Computed values

At the HSE06 on r2SCAN geometries level, an O atom (bonded to 3 Ga at 1.89 to 1.97 Å) in amorphous Ga-Zn-O with Ga:Zn = 5:1 (quenched structure 4, no defects) (remark: such values missed their lab check; a learned potential made the glass; the sign means little, as η is near 1) shows a ¹⁷O QCC (C_Q) of -4.49 MHz.
At the r2SCAN level, an O atom (bonded to 4 In; 2.63 Å from the defect) at an O vacancy with one H 2.2 Å away (charge -1; as H on metal; the missing O was bonded to 4 In; the metals nearest to the vacant site are In at 1.8 Å, In at 2.0 Å, In at 2.4 Å, In at 2.6 Å and In at 3.7 Å) in amorphous In-Ga-Zn oxide (In:Ga:Zn = 3:1:1) (remark: such values missed their lab check; a learned potential made the glass; it may ionize in a larger cell; metals trap two of the electrons, and in HSE06 such forms are almost never as stable as charge +1) shows a ¹⁷O QCC (C_Q) of 2.56 MHz and a η$_Q$ of 0.59.
According to r2SCAN, an O atom (bonded to 2 Ga and 1 Zn; 2.54 Å from the defect) at an O vacancy holding one H (charge -1; as H on metal; the missing O was bonded to 1 Ga and 3 Zn; nearest metals Ga at 1.6 Å, Zn at 1.8 Å, Zn at 2.1 Å, Zn at 2.7 Å and Ga at 3.2 Å) in amorphous Ga-Zn oxide (Ga:Zn = 1:5) (remark: such values missed their lab check; a learned potential made the glass; metals trap two of the electrons, and in HSE06 such forms are almost never as stable as charge +1) has a ¹⁷O QCC (C_Q) of 4.66 MHz and a η$_Q$ of 0.70.
At the HSE06 on r2SCAN geometries level, an O atom (bonded to 3 In and 1 Zn; to 3 In without the defect; 3.53 Å from the defect) at an O vacancy (charge 0; the missing O was bonded to 2 In and 2 Zn; nearest metals Zn at 1.7 Å, In at 1.8 Å, In at 2.1 Å, Zn at 2.3 Å and Zn at 3.0 Å) in amorphous In-Zn-O with In:Zn = 1:1 (remark: such values missed their lab check; a learned potential made the glass) shows a ¹⁷O QCC (C_Q) of -1.77 MHz.
According to r2SCAN, an O atom (bonded to 1 Ga and 3 Zn; 3.96 Å from the defect) at an O vacancy with one H 3.8 Å away (charge -1; as H on metal; the missing O was bonded to 1 In, 1 Ga and 2 Zn; the metals nearest to the vacant site are Zn at 1.6 Å, In at 1.6 Å, Zn at 2.1 Å, Zn at 2.4 Å and Ga at 2.9 Å) in amorphous phase of In-Ga-Zn-O with 1:1:4 cation stoichiometry (remark: such values missed their lab check; a learned potential made the glass; it may ionize in a larger cell; metals trap two of the electrons, and in HSE06 such forms are almost never as stable as charge +1) has a ¹⁷O QCC (C_Q) of -3.00 MHz and a η$_Q$ of 0.62.
At the LAK on r2SCAN geometries level, an O atom (bonded to 1 In and 2 Ga; 3.08 Å from the defect) at an O vacancy holding one H (charge +1; as H on metal; the missing O was bonded to 2 Ga; nearest metals Ga at 1.8 Å, Ga at 2.0 Å, Ga at 2.7 Å, In at 3.3 Å and In at 3.6 Å) in amorphous In-Ga-O with In:Ga = 1:2 (remark: such values missed their lab check; a learned potential made the glass) shows a ¹⁷O QCC (C_Q) of 4.98 MHz.
At the r2SCAN level, an O atom (bonded to 1 Ga and 3 Zn; 2.76 Å from the defect) at an O vacancy (charge 0; the missing O was bonded to 2 Ga and 2 Zn; nearest metals Ga at 1.5 Å, Zn at 1.5 Å, Ga at 1.9 Å, Zn at 2.9 Å and Ga at 3.5 Å) in amorphous Ga-Zn oxide (Ga:Zn = 1:2) (remark: such values missed their lab check; a learned potential made the glass; the sign means little, as η is near 1) shows a ¹⁷O QCC (C_Q) of -1.37 MHz and a η$_Q$ of 0.94.
At the HSE06 on r2SCAN geometries level, an O atom (bonded to 4 In at 2.14 to 2.25 Å) in amorphous In-Ga oxide (In:Ga = 3:1) (defect-free, quenched sample 5) (remark: such values missed their lab check; a learned potential made the glass) shows a ¹⁷O QCC (C_Q) of -1.57 MHz.
At the HSE06 on r2SCAN geometries level, an O atom (bonded to 2 Ga and 1 Zn; 3.98 Å from the defect) at interstitial H (charge -1; as a hydroxyl; nearest metals Zn at 2.3 Å, Ga at 2.3 Å, In at 2.5 Å, Ga at 2.8 Å and Ga at 3.0 Å) in amorphous phase of In-Ga-Zn-O with 1:4:1 cation stoichiometry (remark: such values missed their lab check; a learned potential made the glass; metals trap two of the electrons, and in HSE06 such forms are almost never as stable as charge +1) shows a ¹⁷O QCC (C_Q) of 4.46 MHz.
According to r2SCAN, an O atom (bonded to 2 In and 2 Zn; 3.15 Å from the defect) at interstitial H (charge +1; as a hydroxyl; nearest metals Zn at 2.3 Å, Ga at 2.5 Å, Ga at 2.6 Å, Zn at 2.7 Å and Ga at 3.1 Å) in amorphous In-Ga-Zn oxide (In:Ga:Zn = 1:3:6) (remark: such values missed their lab check; a learned potential made the glass) has a ¹⁷O QCC (C_Q) of 2.28 MHz and a η$_Q$ of 0.35.
According to HSE06 on r2SCAN geometries, an O atom (bonded to 4 In; 3.19 Å from the defect) at an O vacancy holding one H (charge +1; as H on metal; the missing O was bonded to 4 In; nearest metals In at 2.0 Å, In at 2.1 Å, In at 2.2 Å, In at 2.9 Å and In at 3.5 Å) in amorphous In2O3 (remark: such values missed their lab check; a learned potential made the glass) has a ¹⁷O QCC (C_Q) of 5.71 MHz.
According to LAK on r2SCAN geometries, an O atom (bonded to 1 In and 2 Ga; 3.28 Å from the defect) at an O vacancy with one H 2.3 Å away (charge +1; as H on metal; the missing O was bonded to 1 In, 1 Ga and 1 Zn; the metals nearest to the vacant site are In at 2.1 Å, Zn at 2.4 Å, Ga at 3.3 Å, In at 3.5 Å and Zn at 3.7 Å) in amorphous InGaZnO4 of low density (5.24 g/cm³) (remark: such values missed their lab check; a learned potential made the glass; includes a lasting rearrangement of the glass) has a ¹⁷O QCC (C_Q) of 5.51 MHz.